{"compound": "triclinic MnCoPd2Ni8", "space_group": "P-1", "system": "+1.6% equibiaxial strain in (001)", "method": "DFT (PBEsol)", "calculated energy gap [eV]": 0.00}
{"compound": "Ag3RhCo6", "space_group": "P3m1", "method": "MACE-MPA-0 (machine-learned potential)", "E_f [eV atom⁻¹]": 0.28}